Simulation summary

According to r2SCAN+rVV10, Cmcm VB(010) on Ia-3 Gd2O3(110) (remark: this method failed a lab check: work of separation) has a work of separation per unit area of 1.94 J m-2. According to r2SCAN with HSE06 band edges, Ru2Si on Ga2AsP(110) (remark: this method failed a lab check: a barrier's change between two contacts on one III–V crystal; this method failed a lab check: a barrier's change between two nitrides or other such compounds on Si or Ge) has an electron barrier height of 0.96 eV and a hole barrier height of 0.85 eV. At the r2SCAN with HSE06 band edges level, RhPb on 3C-SiC(001) (remark: this method failed its lab check) shows an electron barrier height of 0.78 eV and a hole barrier height of 1.45 eV. At the dielectric-dependent PBE0 level, the amorphous Ta0.9Al0.1O2.4–SiGe interface (remark: a learned potential made the glass; this method failed its lab check) shows a calculated insulator bandgap Eg of 5.747 eV. At the r2SCAN+rVV10 with HSE06 band edges level, the Rh(111)/YPO4(100) (zircon type) interface shows an electron barrier height of 4.03 eV. At the r2SCAN+rVV10 with HSE06 band edges level, the Be(0001)/BAs(110) (zinc blende type) interface shows an electron barrier height of 1.00 eV. At the HSE06 + SOC level, the ZnTe0.375Se0.625/InP heterojunction, pseudomorphic on InP(110) shows a VBO (first layer relative to the second layer) of 0.043 eV, a calculated Eg(first layer) of 1.740 eV and a calculated Eg(second layer) of 1.384 eV. At the r2SCAN+rVV10 level, the Pt(001)/Ga2O3(0001) (corundum structure) interface (remark: this method failed a lab check: a work of adhesion's change between two substrates) shows an interface separation energy of 1.53 J m-2, an interfacial work of adhesion (bounded above by 2γ of the metal) of 1.53 J m-2 and a contact angle θ of 113 °. According to r2SCAN+rVV10, P3121 Te(10-10) on Pnma CaMnO3(001) has a work of separation per unit area of 0.39 J m-2, a minimum atom–atom distance between film and substrate of 2.51 Å and a dipole potential step across the interface of -0.33 eV. According to DFT-r2SCAN, the crystalline W3TiC4–amorphous HfSiO4 interface (remark: a learned potential made the glass) has a separated-electrode WF of 4.049 eV and an ideal work of separation with unrelaxed surfaces of 0.941 J m-2. At the DFT-r2SCAN level, Y2Au on Si(110) shows an interfacial energy per unit area (γ_int) of -0.07 J m-2. At the DFT-r2SCAN level, As in place of Ge or Si at the interface of C49-TiSi2(010) on Si0.5Ge0.5(001) (1.62×10¹⁴ per cm²) (remark: an idealized interface; this method failed its lab check) shows an energy difference between X_Si in bulk C49-TiSi2 and the impurity at the main interface site (bulk minus interface) of 1.42 eV. According to r2SCAN with HSE06 band edges, ZrSi2 deposited on AlN(000-1) (remark: this method failed its lab check) has an electron barrier height of 2.38 eV and a hole barrier height of 3.22 eV. At the r2SCAN with hybrid band edges level, the amorphous Al0.7Ga0.3O1.09N0.27–Ge interface (remark: a learned potential made the glass; this method failed its lab check) shows a CBO (barrier for electrons) of 1.652 eV and a VBO (barrier for holes) of 2.66 eV. At the r2SCAN+rVV10 level, the I4_1/amd YSi2(101)/I4/m Hf5Te4(110) interface shows a work of separation per unit area of 1.23 J m-2, a minimum atom–atom distance between film and substrate of 2.66 Å and a contact potential difference Φ(film) − Φ(substrate) of 0.16 eV. According to r2SCAN+rVV10, the F-43m InSb(110)/Pbcn AlTaO4(010) interface has a work of separation per unit area of 0.47 J m-2, a minimum atom–atom distance between film and substrate of 2.38 Å and a dipole potential step across the interface of -0.10 eV. At the r2SCAN with HSE06 band edges level, the crystalline Hf–amorphous Al2O3 interface, with 4.5 interfacial O atoms per nm² (remark: a learned potential made the glass; doubtful) shows a hole barrier height of 4.699 eV. According to HSE06 + SOC, the In0.4375Al0.375Ga0.1875Sb/In0.875Ga0.125As0.25Sb0.75 heterojunction, pseudomorphic on InAs0.4375Sb0.5625(001) (remark: a layer has next to no gap) has a CBO (second layer relative to the first layer) of -0.699 eV, a VBO (first layer relative to the second layer) of -0.080 eV, a calculated Eg(first layer) of 0.750 eV and a calculated Eg(second layer) of -0.029 eV. According to r2SCAN with HSE06 band edges, Zr deposited on CdSe(0001) (remark: this method failed a lab check: a barrier's change between two contacts on one III–V crystal; this method failed a lab check: a barrier's change between two nitrides or other such compounds on Si or Ge) has an electron barrier height of -0.65 eV and a hole barrier height of 2.07 eV. According to r2SCAN+rVV10 with HSE06 band edges, a film of P-3m1 Ag2F(01-11) on F-43m BP(110) (remark: this method failed a lab check: a barrier's change between two metals on one substrate) has an electron barrier height of 1.18 eV and a hole barrier height of 0.77 eV. At the r2SCAN+rVV10 with HSE06 band edges level, Al(001) on LiF(001) (rock salt structure) shows an electron barrier height of 5.12 eV. At the r2SCAN+rVV10 level, the P-3m1 Ta2C(10-10)/Pmc2_1 ScAlN2(100) [wurtzite (11-20)] interface shows a minimum atom–atom distance between film and substrate of 2.09 Å and a dipole potential step across the interface of -0.07 eV. According to r2SCAN+rVV10 with HSE06 band edges, a vertical GeI2/PtSe2 heterostructure of monolayers (remark: this method failed a lab check: barrier for holes) has a VBO (bottom layer relative to the top layer) of 0.440 eV. According to r2SCAN+rVV10, the R-3 Pd20Te7(11-20)/C2/m Lu2Si2O7(110) interface has a minimum atom–atom distance between film and substrate of 2.18 Å and a dipole potential step across the interface of 0.14 eV.